Simulation summary

monoclinic SbTe₂ (C2/m) by HISS+SOC → calculated band gap 0.63 eV
tetragonal CuIn₂ (P4/mmm) by HSE → calculated band gap 0.00 eV